Relaxed structures from a DFT study of Ti on Ta's site at the ⟨100⟩ edge dislocation in Ta (Im-3m)

They can include metastable forms and reference structures, such as a clean host or a free molecule. Learned potentials proposed many of the starting structures, and made any amorphous part.

The defect in the dipole's cell (Ta407Ti), relaxed in PBEsol with the first 198 atoms held:
408
Lattice="28.0768 0 0 0.112 27.8346 2.3206 0 0 9.2825" pbc="T T T"
Ta 1.74 1.215 2.318
Ta 12.309 1.242 2.318
Ta 5.327 1.472 2.318
Ta 8.729 1.502 2.318
Ta 17.715 3.101 2.318
Ta 21.093 3.052 2.319
Ta 24.468 3.122 2.318
Ta 14.313 3.249 2.318
Ta 27.883 3.274 2.318
Ta 3.347 3.497 2.319
Ta 10.697 3.538 2.317
Ta 7.019 3.828 2.317
Ta 16.106 5.436 2.319
Ta 19.435 5.353 2.319
Ta 22.764 5.365 2.319
Ta 26.097 5.458 2.318
Ta 1.37 5.593 2.318
Ta 12.763 5.572 2.317
Ta 4.778 5.749 2.321
Ta 9.258 5.774 2.313
Ta 17.836 7.697 2.318
Ta 21.106 7.659 2.319
Ta 24.381 7.711 2.319
Ta 14.589 7.81 2.318
Ta 27.636 7.831 2.318
Ta 2.739 8.019 2.319
Ta 11.427 8.005 2.315
Ta 5.71 8.284 2.317
Ta 8.484 8.375 2.315
Ta 0.963 10.323 2.319
Ta 13.211 10.316 2.317
Ta 4.005 10.595 2.318
Ta 10.188 10.617 2.316
Ta 7.082 10.804 2.316
Ta 5.515 13.109 2.318
Ta 8.672 13.114 2.316
Ta 3.933 15.4 2.317
Ta 10.266 15.406 2.318
Ta 7.101 15.495 2.317
Ta 5.497 17.825 2.317
Ta 8.721 17.83 2.318
Ta 7.118 20.176 2.318
Ta 5.461 22.47 2.318
Ta 8.789 22.482 2.318
Ta 3.756 24.713 2.319
Ta 10.51 24.734 2.319
Ta 7.131 24.783 2.318
Ta 1.984 26.882 2.318
Ta 12.273 26.921 2.318
Ta 5.442 27.041 2.318
Ta 8.841 27.06 2.318
Ta 14.161 1.058 4.639
Ta 28.016 1.079 4.639
Ta 3.553 1.359 4.638
Ta 10.469 1.425 4.638
Ta 7.043 1.525 4.638
Ta 19.401 3.06 4.639
Ta 22.783 3.075 4.639
Ta 16.023 3.164 4.639
Ta 26.164 3.188 4.639
Ta 1.551 3.376 4.639
Ta 12.562 3.352 4.638
Ta 5.207 3.688 4.639
Ta 8.789 3.801 4.638
Ta 21.1 5.344 4.639
Ta 17.769 5.387 4.64
Ta 24.431 5.407 4.639
Ta 14.436 5.5 4.639
Ta 27.765 5.52 4.638
Ta 11.097 5.629 4.637
Ta 3.053 5.663 4.64
Ta 6.778 5.936 4.645
Ta 16.206 7.748 4.639
Ta 19.47 7.666 4.639
Ta 22.744 7.674 4.64
Ta 26.014 7.767 4.639
Ta 1.161 7.909 4.639
Ta 12.992 7.902 4.637
Ta 4.266 8.111 4.638
Ta 9.918 8.076 4.635
Ta 7.119 8.6 4.637
Ta 2.487 10.444 4.639
Ta 11.692 10.442 4.636
Ta 5.509 10.768 4.638
Ta 8.679 10.779 4.637
Ta 3.943 13.016 4.638
Ta 10.246 13.026 4.637
Ta 7.096 13.143 4.637
Ta 5.514 15.464 4.637
Ta 8.687 15.472 4.638
Ta 7.109 17.841 4.638
Ta 5.48 20.161 4.638
Ta 8.754 20.169 4.639
Ta 7.124 22.491 4.639
Ta 5.441 24.76 4.639
Ta 8.823 24.775 4.639
Ta 3.726 26.98 4.638
Ta 10.546 27.007 4.639
Ta 7.143 27.07 4.639
Ta 1.74 1.215 6.959
Ta 12.309 1.242 6.959
Ta 5.327 1.472 6.959
Ta 8.729 1.501 6.959
Ta 17.715 3.101 6.96
Ta 21.093 3.052 6.96
Ta 24.468 3.122 6.959
Ta 14.313 3.249 6.96
Ta 27.883 3.274 6.959
Ta 3.347 3.497 6.96
Ta 10.697 3.538 6.958
Ta 7.019 3.828 6.959
Ta 16.106 5.436 6.96
Ta 19.435 5.353 6.96
Ta 22.764 5.365 6.96
Ta 26.097 5.458 6.959
Ta 1.37 5.593 6.959
Ta 12.763 5.572 6.958
Ta 4.778 5.749 6.962
Ta 9.258 5.774 6.954
Ta 17.836 7.697 6.96
Ta 21.106 7.659 6.961
Ta 24.381 7.711 6.96
Ta 14.589 7.81 6.959
Ta 27.636 7.831 6.959
Ta 2.739 8.019 6.96
Ta 11.427 8.005 6.956
Ta 5.71 8.284 6.958
Ta 8.484 8.375 6.956
Ta 0.963 10.323 6.96
Ta 13.211 10.316 6.958
Ta 4.005 10.595 6.959
Ta 10.188 10.617 6.957
Ta 7.082 10.804 6.958
Ta 5.515 13.109 6.959
Ta 8.672 13.114 6.957
Ta 3.933 15.4 6.958
Ta 10.266 15.406 6.959
Ta 7.101 15.495 6.958
Ta 5.497 17.825 6.958
Ta 8.721 17.83 6.959
Ta 7.118 20.176 6.959
Ta 5.461 22.47 6.96
Ta 8.789 22.482 6.959
Ta 3.756 24.713 6.96
Ta 10.51 24.734 6.96
Ta 7.131 24.783 6.959
Ta 1.984 26.882 6.959
Ta 12.273 26.921 6.959
Ta 5.442 27.041 6.959
Ta 8.841 27.06 6.96
Ta 14.162 1.058 9.28
Ta 28.016 1.079 9.28
Ta 3.553 1.359 9.279
Ta 10.469 1.425 9.279
Ta 7.043 1.525 9.279
Ta 19.401 3.06 9.28
Ta 22.783 3.075 9.28
Ta 16.023 3.164 9.28
Ta 26.164 3.188 9.28
Ta 1.551 3.376 9.28
Ta 12.562 3.352 9.279
Ta 5.206 3.688 9.28
Ta 8.789 3.801 9.279
Ta 21.1 5.343 9.28
Ta 17.769 5.387 9.281
Ta 24.431 5.407 9.279
Ta 14.436 5.5 9.28
Ta 27.765 5.52 9.279
Ta 11.097 5.629 9.277
Ta 3.053 5.663 9.281
Ta 6.778 5.936 9.285
Ta 16.206 7.748 9.28
Ta 19.47 7.666 9.28
Ta 22.744 7.674 9.281
Ta 26.014 7.767 9.28
Ta 1.161 7.909 9.28
Ta 12.992 7.902 9.277
Ta 4.266 8.111 9.279
Ta 9.918 8.076 9.276
Ta 7.119 8.6 9.277
Ta 2.487 10.444 9.28
Ta 11.692 10.442 9.277
Ta 5.509 10.768 9.279
Ta 8.679 10.779 9.277
Ta 3.943 13.016 9.279
Ta 10.246 13.026 9.278
Ta 7.096 13.143 9.278
Ta 5.514 15.464 9.278
Ta 8.687 15.472 9.279
Ta 7.109 17.841 9.278
Ta 5.48 20.161 9.279
Ta 8.754 20.169 9.28
Ta 7.125 22.491 9.279
Ta 5.441 24.76 9.28
Ta 8.823 24.775 9.28
Ta 3.726 26.98 9.279
Ta 10.546 27.007 9.279
Ta 7.143 27.07 9.279
Ta 19.384 0.78 2.318
Ta 22.786 0.794 2.319
Ta 15.946 0.917 2.319
Ta 26.237 0.948 2.319
Ta 19.503 10.005 2.319
Ta 22.727 10.01 2.32
Ta 16.316 10.118 2.317
Ta 25.922 10.128 2.32
Ta 21.123 12.339 2.32
Ta 17.957 12.43 2.319
Ta 24.292 12.436 2.32
Ta 14.852 12.64 2.317
Ta 27.404 12.643 2.318
Ta 2.404 12.883 2.318
Ta 11.787 12.891 2.317
Ta 19.552 14.721 2.32
Ta 22.71 14.725 2.32
Ta 16.442 14.948 2.318
Ta 25.82 14.955 2.319
Ta 0.819 15.197 2.318
Ta 13.376 15.202 2.318
Ta 21.142 17.036 2.319
Ta 18.05 17.223 2.316
Ta 24.215 17.239 2.318
Ta 15.024 17.522 2.318
Ta 27.253 17.517 2.317
Ta 2.299 17.71 2.317
Ta 11.912 17.72 2.319
Ta 19.773 19.483 2.286
Ta 22.496 19.543 2.311
Ta 16.82 19.825 2.321
Ta 25.468 19.818 2.317
Ta 0.581 20.006 2.319
Ta 13.646 20.024 2.318
Ta 3.842 20.124 2.318
Ta 10.391 20.138 2.318
Ta 23.399 22.08 2.296
Ta 26.843 22.238 2.32
Ta 15.477 22.256 2.314
Ta 2.124 22.377 2.32
Ta 12.124 22.397 2.317
Ta 21.191 24.018 2.318
Ta 17.53 24.299 2.32
Ta 24.85 24.322 2.312
Ta 0.335 24.559 2.32
Ta 13.919 24.582 2.316
Ta 19.491 26.344 2.32
Ta 22.895 26.361 2.316
Ta 15.913 26.592 2.319
Ta 26.473 26.611 2.316
Ta 18.98 22.062 2.353
Ta 17.675 0.831 4.639
Ta 21.084 0.767 4.64
Ta 24.499 0.853 4.642
Ta 17.902 10.047 4.639
Ta 21.115 9.994 4.641
Ta 24.331 10.056 4.641
Ta 14.75 10.208 4.638
Ta 27.495 10.217 4.64
Ta 19.536 12.365 4.64
Ta 22.712 12.37 4.641
Ta 16.394 12.521 4.639
Ta 25.859 12.528 4.64
Ta 0.867 12.763 4.639
Ta 13.316 12.761 4.638
Ta 21.129 14.691 4.641
Ta 17.981 14.81 4.641
Ta 24.281 14.818 4.64
Ta 14.912 15.079 4.639
Ta 27.357 15.077 4.639
Ta 2.366 15.312 4.638
Ta 11.832 15.318 4.639
Ta 19.547 17.056 4.641
Ta 22.714 17.066 4.64
Ta 16.544 17.395 4.641
Ta 25.731 17.393 4.639
Ta 0.723 17.623 4.639
Ta 13.484 17.631 4.64
Ta 3.892 17.781 4.637
Ta 10.325 17.791 4.639
Ta 21.1 19.239 4.642
Ta 23.939 19.729 4.639
Ta 18.329 19.75 4.643
Ta 15.244 19.934 4.642
Ta 27.05 19.929 4.639
Ta 2.205 20.07 4.639
Ta 12.024 20.086 4.639
Ta 21.403 21.906 4.636
Ta 17.136 22.198 4.641
Ta 25.149 22.173 4.638
Ta 0.45 22.314 4.64
Ta 13.795 22.331 4.639
Ta 3.79 22.427 4.639
Ta 10.458 22.447 4.638
Ta 19.43 24.058 4.64
Ta 23.006 24.137 4.64
Ta 15.666 24.478 4.64
Ta 26.655 24.454 4.639
Ta 2.056 24.646 4.639
Ta 12.205 24.667 4.639
Ta 21.186 26.318 4.64
Ta 17.745 26.42 4.64
Ta 24.663 26.468 4.64
Ta 0.201 26.752 4.639
Ta 14.063 26.773 4.638
Ta 18.98 22.062 6.935
Ta 19.384 0.779 6.96
Ta 22.786 0.791 6.96
Ta 15.945 0.917 6.96
Ta 26.236 0.947 6.96
Ta 19.503 10.005 6.96
Ta 22.727 10.01 6.961
Ta 16.316 10.118 6.959
Ta 25.922 10.128 6.961
Ta 21.123 12.339 6.962
Ta 17.957 12.429 6.96
Ta 24.292 12.436 6.961
Ta 14.852 12.64 6.96
Ta 27.404 12.643 6.96
Ta 2.404 12.883 6.959
Ta 11.787 12.892 6.958
Ta 19.553 14.721 6.963
Ta 22.71 14.725 6.96
Ta 16.442 14.949 6.962
Ta 25.82 14.955 6.96
Ta 0.819 15.197 6.96
Ta 13.376 15.202 6.96
Ta 21.142 17.036 6.962
Ta 18.05 17.223 6.966
Ta 24.215 17.239 6.961
Ta 15.024 17.522 6.963
Ta 27.254 17.517 6.961
Ta 2.299 17.71 6.958
Ta 11.913 17.72 6.961
Ta 19.773 19.483 6.999
Ta 22.497 19.543 6.97
Ta 16.821 19.825 6.964
Ta 25.468 19.818 6.96
Ta 0.581 20.006 6.96
Ta 13.646 20.024 6.962
Ta 3.842 20.124 6.959
Ta 10.391 20.138 6.96
Ta 23.399 22.081 6.979
Ta 26.843 22.238 6.959
Ta 15.476 22.256 6.967
Ta 2.124 22.377 6.96
Ta 12.124 22.397 6.96
Ta 21.191 24.018 6.962
Ta 17.53 24.299 6.96
Ta 24.85 24.321 6.966
Ta 0.335 24.559 6.959
Ta 13.919 24.582 6.961
Ta 19.491 26.344 6.959
Ta 22.895 26.361 6.964
Ta 15.912 26.592 6.96
Ta 26.473 26.611 6.962
Ta 17.675 0.832 9.281
Ta 21.084 0.767 9.28
Ta 24.499 0.853 9.279
Ta 17.902 10.047 9.28
Ta 21.115 9.994 9.282
Ta 24.331 10.056 9.282
Ta 14.75 10.208 9.28
Ta 27.495 10.217 9.281
Ta 19.537 12.364 9.281
Ta 22.711 12.369 9.282
Ta 16.396 12.523 9.28
Ta 25.858 12.529 9.281
Ta 0.867 12.762 9.28
Ta 13.314 12.76 9.279
Ta 21.131 14.686 9.282
Ta 17.985 14.815 9.282
Ta 24.279 14.82 9.281
Ta 14.911 15.077 9.28
Ta 27.357 15.078 9.281
Ta 2.366 15.311 9.279
Ta 11.83 15.317 9.28
Ta 19.564 17.065 9.282
Ta 22.713 17.068 9.281
Ta 16.544 17.393 9.283
Ta 25.726 17.396 9.28
Ta 0.724 17.622 9.28
Ta 13.481 17.63 9.281
Ta 3.892 17.78 9.278
Ta 10.324 17.79 9.28
Ti 21.148 19.181 9.283
Ta 18.355 19.736 9.284
Ta 23.924 19.733 9.281
Ta 15.251 19.936 9.283
Ta 27.054 19.924 9.28
Ta 2.207 20.069 9.28
Ta 12.024 20.087 9.28
Ta 21.179 21.836 9.278
Ta 17.175 22.189 9.282
Ta 25.173 22.171 9.28
Ta 0.454 22.312 9.281
Ta 13.8 22.331 9.28
Ta 3.791 22.427 9.281
Ta 10.458 22.447 9.279
Ta 19.418 24.059 9.281
Ta 22.95 24.085 9.281
Ta 15.685 24.467 9.281
Ta 26.67 24.456 9.28
Ta 2.058 24.645 9.28
Ta 12.205 24.668 9.28
Ta 21.187 26.31 9.281
Ta 17.744 26.425 9.281
Ta 24.653 26.451 9.281
Ta 0.205 26.753 9.28
Ta 14.067 26.77 9.28

The defect in the dipole's cell (Ta407Ti), relaxed in PBEsol with the first 198 atoms held:
408
Lattice="28.0768 0 0 0.112 27.8346 2.3206 0 0 9.2825" pbc="T T T"
Ta 26.24 0.953 2.319
Ta 1.74 1.215 2.318
Ta 12.309 1.242 2.318
Ta 5.327 1.472 2.318
Ta 8.729 1.502 2.318
Ta 17.715 3.101 2.318
Ta 21.093 3.052 2.319
Ta 24.468 3.122 2.318
Ta 14.313 3.249 2.318
Ta 27.883 3.274 2.318
Ta 3.347 3.497 2.319
Ta 10.697 3.538 2.317
Ta 7.019 3.828 2.317
Ta 16.106 5.436 2.319
Ta 19.435 5.353 2.319
Ta 22.764 5.365 2.319
Ta 26.097 5.458 2.318
Ta 1.37 5.593 2.318
Ta 12.763 5.572 2.317
Ta 4.778 5.749 2.321
Ta 9.258 5.774 2.313
Ta 17.836 7.697 2.318
Ta 21.106 7.659 2.319
Ta 24.381 7.711 2.319
Ta 14.589 7.81 2.318
Ta 27.636 7.831 2.318
Ta 2.739 8.019 2.319
Ta 11.427 8.005 2.315
Ta 5.71 8.284 2.317
Ta 8.484 8.375 2.315
Ta 0.963 10.323 2.319
Ta 4.005 10.595 2.318
Ta 10.188 10.617 2.316
Ta 7.082 10.804 2.316
Ta 2.404 12.882 2.318
Ta 5.515 13.109 2.318
Ta 8.672 13.114 2.316
Ta 3.933 15.4 2.317
Ta 7.101 15.495 2.317
Ta 5.497 17.825 2.317
Ta 3.844 20.124 2.318
Ta 7.118 20.176 2.318
Ta 5.461 22.47 2.318
Ta 3.756 24.713 2.319
Ta 7.131 24.783 2.318
Ta 1.984 26.882 2.318
Ta 5.442 27.041 2.318
Ta 8.841 27.06 2.318
Ta 28.016 1.079 4.639
Ta 3.553 1.359 4.638
Ta 10.469 1.425 4.638
Ta 7.043 1.525 4.638
Ta 19.401 3.06 4.639
Ta 22.783 3.075 4.639
Ta 16.023 3.164 4.639
Ta 26.164 3.188 4.639
Ta 1.551 3.376 4.639
Ta 12.562 3.352 4.638
Ta 5.207 3.688 4.639
Ta 8.789 3.801 4.638
Ta 21.1 5.344 4.639
Ta 17.769 5.387 4.64
Ta 24.431 5.407 4.639
Ta 14.436 5.5 4.639
Ta 27.765 5.52 4.638
Ta 11.097 5.629 4.637
Ta 3.053 5.663 4.64
Ta 6.778 5.936 4.645
Ta 16.206 7.748 4.639
Ta 19.47 7.666 4.639
Ta 22.744 7.674 4.64
Ta 26.014 7.767 4.639
Ta 1.161 7.909 4.639
Ta 12.992 7.902 4.637
Ta 4.266 8.111 4.638
Ta 9.918 8.076 4.635
Ta 7.119 8.6 4.637
Ta 27.495 10.216 4.64
Ta 2.487 10.444 4.639
Ta 11.692 10.442 4.636
Ta 5.509 10.768 4.638
Ta 8.679 10.779 4.637
Ta 3.943 13.016 4.638
Ta 7.096 13.143 4.637
Ta 2.367 15.309 4.639
Ta 5.514 15.464 4.637
Ta 8.687 15.472 4.638
Ta 3.894 17.779 4.637
Ta 7.109 17.841 4.638
Ta 5.48 20.161 4.638
Ta 3.793 22.427 4.64
Ta 7.124 22.491 4.639
Ta 2.06 24.647 4.64
Ta 5.441 24.76 4.639
Ta 8.823 24.775 4.639
Ta 0.208 26.756 4.639
Ta 3.726 26.98 4.638
Ta 10.546 27.007 4.639
Ta 7.143 27.07 4.639
Ta 26.24 0.953 6.96
Ta 1.74 1.215 6.959
Ta 12.309 1.242 6.959
Ta 5.327 1.472 6.959
Ta 8.729 1.501 6.959
Ta 17.715 3.101 6.96
Ta 21.093 3.052 6.96
Ta 24.468 3.122 6.959
Ta 14.313 3.249 6.96
Ta 27.883 3.274 6.959
Ta 3.347 3.497 6.96
Ta 10.697 3.538 6.958
Ta 7.019 3.828 6.959
Ta 16.106 5.436 6.96
Ta 19.435 5.353 6.96
Ta 22.764 5.365 6.96
Ta 26.097 5.458 6.959
Ta 1.37 5.593 6.959
Ta 12.763 5.572 6.958
Ta 4.778 5.749 6.962
Ta 9.258 5.774 6.954
Ta 17.836 7.697 6.96
Ta 21.106 7.659 6.961
Ta 24.381 7.711 6.96
Ta 14.589 7.81 6.959
Ta 27.636 7.831 6.959
Ta 2.739 8.019 6.96
Ta 11.427 8.005 6.956
Ta 5.71 8.284 6.958
Ta 8.484 8.375 6.956
Ta 0.963 10.323 6.96
Ta 4.005 10.595 6.959
Ta 10.188 10.617 6.957
Ta 7.082 10.804 6.958
Ta 2.404 12.882 6.959
Ta 5.515 13.109 6.959
Ta 8.672 13.114 6.957
Ta 3.933 15.4 6.958
Ta 7.101 15.495 6.958
Ta 5.497 17.825 6.958
Ta 3.844 20.124 6.959
Ta 7.118 20.176 6.959
Ta 5.461 22.47 6.96
Ta 3.756 24.713 6.96
Ta 7.131 24.783 6.959
Ta 1.984 26.882 6.959
Ta 5.442 27.041 6.959
Ta 8.841 27.06 6.96
Ta 28.016 1.079 9.28
Ta 3.553 1.359 9.279
Ta 10.469 1.425 9.279
Ta 7.043 1.525 9.279
Ta 19.401 3.06 9.28
Ta 22.783 3.075 9.28
Ta 16.023 3.164 9.28
Ta 26.164 3.188 9.28
Ta 1.551 3.376 9.28
Ta 12.562 3.352 9.279
Ta 5.206 3.688 9.28
Ta 8.789 3.801 9.279
Ta 21.1 5.343 9.28
Ta 17.769 5.387 9.281
Ta 24.431 5.407 9.279
Ta 14.436 5.5 9.28
Ta 27.765 5.52 9.279
Ta 11.097 5.629 9.277
Ta 3.053 5.663 9.281
Ta 6.778 5.936 9.285
Ta 16.206 7.748 9.28
Ta 19.47 7.666 9.28
Ta 22.744 7.674 9.281
Ta 26.014 7.767 9.28
Ta 1.161 7.909 9.28
Ta 12.992 7.902 9.277
Ta 4.266 8.111 9.279
Ta 9.918 8.076 9.276
Ta 7.119 8.6 9.277
Ta 27.495 10.216 9.28
Ta 2.487 10.444 9.28
Ta 11.692 10.442 9.277
Ta 5.509 10.768 9.279
Ta 8.679 10.779 9.277
Ta 3.943 13.016 9.279
Ta 7.096 13.143 9.278
Ta 2.367 15.309 9.279
Ta 5.514 15.464 9.278
Ta 8.687 15.472 9.279
Ta 3.894 17.779 9.278
Ta 7.109 17.841 9.278
Ta 5.48 20.161 9.279
Ta 3.793 22.427 9.28
Ta 7.125 22.491 9.279
Ta 2.06 24.647 9.28
Ta 5.441 24.76 9.28
Ta 8.823 24.775 9.28
Ta 0.208 26.756 9.28
Ta 3.726 26.98 9.279
Ta 10.546 27.007 9.279
Ta 7.143 27.07 9.279
Ta 19.379 0.777 2.318
Ta 22.784 0.798 2.319
Ta 15.95 0.91 2.315
Ta 19.506 10.003 2.319
Ta 22.73 10.012 2.32
Ta 16.317 10.112 2.317
Ta 25.922 10.13 2.32
Ta 13.209 10.314 2.317
Ta 21.127 12.34 2.32
Ta 17.959 12.416 2.319
Ta 24.292 12.446 2.32
Ta 14.846 12.628 2.318
Ta 27.402 12.648 2.319
Ta 11.785 12.892 2.317
Ta 19.55 14.698 2.32
Ta 22.705 14.741 2.319
Ta 16.425 14.918 2.319
Ta 25.809 14.968 2.319
Ta 0.817 15.198 2.318
Ta 13.368 15.2 2.319
Ta 10.263 15.408 2.318
Ta 21.125 17.018 2.32
Ta 17.988 17.144 2.32
Ta 24.185 17.273 2.318
Ta 15.007 17.519 2.32
Ta 27.244 17.517 2.318
Ta 2.299 17.708 2.317
Ta 11.906 17.722 2.319
Ta 8.721 17.832 2.318
Ti 19.57 19.221 2.321
Ta 22.391 19.598 2.319
Ta 16.809 19.838 2.321
Ta 25.453 19.825 2.319
Ta 0.582 20 2.319
Ta 13.639 20.023 2.319
Ta 10.389 20.142 2.318
Ta 19.432 21.875 2.325
Ta 23.396 22.093 2.318
Ta 26.846 22.236 2.319
Ta 15.455 22.265 2.32
Ta 2.127 22.373 2.319
Ta 12.123 22.399 2.318
Ta 8.791 22.484 2.317
Ta 21.235 24.029 2.319
Ta 17.677 24.162 2.319
Ta 24.87 24.331 2.318
Ta 0.342 24.558 2.319
Ta 13.916 24.586 2.318
Ta 10.514 24.734 2.318
Ta 19.488 26.322 2.319
Ta 22.902 26.373 2.318
Ta 15.97 26.536 2.319
Ta 26.489 26.621 2.319
Ta 12.276 26.92 2.318
Ta 17.675 0.829 4.639
Ta 21.08 0.769 4.639
Ta 24.499 0.86 4.64
Ta 14.166 1.051 4.639
Ta 17.904 10.042 4.64
Ta 21.119 9.994 4.641
Ta 24.332 10.06 4.641
Ta 14.749 10.205 4.638
Ta 19.54 12.356 4.642
Ta 22.714 12.378 4.641
Ta 16.394 12.511 4.639
Ta 25.856 12.536 4.639
Ta 0.865 12.763 4.639
Ta 13.311 12.756 4.638
Ta 10.243 13.026 4.636
Ta 21.13 14.693 4.642
Ta 17.977 14.791 4.645
Ta 24.272 14.839 4.639
Ta 14.9 15.07 4.644
Ta 27.349 15.083 4.637
Ta 11.824 15.316 4.639
Ta 19.538 17.053 4.648
Ta 22.683 17.101 4.638
Ta 16.518 17.375 4.649
Ta 25.712 17.402 4.632
Ta 0.719 17.62 4.637
Ta 13.47 17.63 4.638
Ta 10.321 17.794 4.639
Ta 21.019 19.308 4.594
Ta 23.912 19.722 4.625
Ta 15.239 19.93 4.641
Ta 27.047 19.925 4.634
Ta 2.208 20.065 4.638
Ta 12.023 20.094 4.638
Ta 8.755 20.172 4.639
Ta 17.187 22.195 4.598
Ta 25.163 22.163 4.632
Ta 0.457 22.309 4.637
Ta 13.804 22.334 4.641
Ta 10.46 22.453 4.639
Ta 19.458 24.03 4.634
Ta 23.048 24.178 4.638
Ta 15.712 24.458 4.628
Ta 26.675 24.455 4.635
Ta 12.213 24.67 4.64
Ta 21.179 26.321 4.648
Ta 17.764 26.402 4.63
Ta 24.686 26.487 4.639
Ta 14.086 26.762 4.633
Ta 18.282 19.725 4.654
Ta 21.515 21.933 4.762
Ta 19.379 0.777 6.96
Ta 22.784 0.798 6.961
Ta 15.95 0.91 6.964
Ta 19.507 10.005 6.96
Ta 22.73 10.013 6.962
Ta 16.315 10.114 6.958
Ta 25.922 10.13 6.961
Ta 13.209 10.314 6.958
Ta 21.128 12.345 6.961
Ta 17.96 12.424 6.96
Ta 24.293 12.444 6.961
Ta 14.847 12.632 6.959
Ta 27.401 12.647 6.96
Ta 11.782 12.89 6.958
Ta 19.556 14.721 6.961
Ta 22.71 14.74 6.96
Ta 16.431 14.93 6.96
Ta 25.812 14.963 6.96
Ta 0.812 15.2 6.96
Ta 13.363 15.192 6.96
Ta 10.263 15.409 6.959
Ta 21.145 17.043 6.961
Ta 18.029 17.205 6.961
Ta 24.198 17.258 6.959
Ta 14.999 17.509 6.961
Ta 27.241 17.519 6.96
Ta 2.296 17.709 6.958
Ta 11.905 17.721 6.96
Ta 8.722 17.833 6.959
Ta 19.745 19.447 6.962
Ta 22.486 19.586 6.96
Ta 16.792 19.824 6.963
Ta 25.468 19.823 6.96
Ta 0.58 19.999 6.96
Ta 13.641 20.03 6.961
Ta 10.393 20.144 6.959
Ta 18.97 22.054 6.964
Ta 23.499 22.094 6.959
Ta 26.856 22.236 6.96
Ta 15.488 22.266 6.961
Ta 2.124 22.372 6.96
Ta 12.133 22.402 6.959
Ta 8.793 22.485 6.958
Ta 21.205 24.032 6.961
Ta 17.538 24.285 6.96
Ta 24.912 24.355 6.96
Ta 0.343 24.557 6.96
Ta 13.94 24.579 6.959
Ta 10.519 24.735 6.96
Ta 19.48 26.345 6.96
Ta 22.911 26.373 6.96
Ta 15.932 26.58 6.96
Ta 26.496 26.625 6.96
Ta 12.287 26.916 6.958
Ta 21.513 21.931 9.155
Ta 17.672 0.824 9.281
Ta 21.08 0.767 9.281
Ta 24.5 0.858 9.281
Ta 14.176 1.042 9.281
Ta 17.903 10.042 9.279
Ta 21.119 9.994 9.281
Ta 24.332 10.06 9.282
Ta 14.749 10.205 9.279
Ta 19.54 12.356 9.28
Ta 22.714 12.378 9.282
Ta 16.393 12.511 9.279
Ta 25.856 12.536 9.282
Ta 0.865 12.763 9.28
Ta 13.311 12.756 9.279
Ta 10.244 13.026 9.279
Ta 21.13 14.694 9.28
Ta 17.976 14.791 9.277
Ta 24.272 14.839 9.282
Ta 14.9 15.07 9.276
Ta 27.349 15.083 9.282
Ta 11.824 15.316 9.28
Ta 19.538 17.052 9.274
Ta 22.683 17.101 9.281
Ta 16.518 17.376 9.274
Ta 25.712 17.403 9.287
Ta 0.719 17.62 9.281
Ta 13.469 17.63 9.282
Ta 10.321 17.793 9.28
Ta 21.02 19.306 9.326
Ta 18.285 19.726 9.272
Ta 23.913 19.723 9.294
Ta 15.239 19.93 9.282
Ta 27.047 19.925 9.286
Ta 2.208 20.065 9.28
Ta 12.023 20.094 9.281
Ta 8.755 20.172 9.279
Ta 17.186 22.195 9.326
Ta 25.163 22.163 9.288
Ta 0.458 22.309 9.283
Ta 13.804 22.334 9.278
Ta 10.459 22.453 9.278
Ta 19.457 24.03 9.286
Ta 23.047 24.178 9.282
Ta 15.712 24.458 9.292
Ta 26.675 24.455 9.284
Ta 12.213 24.67 9.279
Ta 21.179 26.322 9.271
Ta 17.763 26.403 9.29
Ta 24.686 26.487 9.282
Ta 14.086 26.762 9.286
